formula	symmetry	system	functional	remark	sum of C atomic spin populations [electrons]	sum of N atomic spin populations [electrons]	sum of Si atomic spin populations [electrons]
4H-SiC	P63mc	interstitial N next to interstitial N, 4H polytype, charge -1, spin 1/2, about C1 symmetry	r2SCAN on HSE06 geometries	this charge is never the stable one	0.39	0.43	0.18